Computed values

According to rev-vdW-DF2, the (101) surface of MgZr (P4/nmm) (8.7 Å film) has an electron work function of 3.72 eV.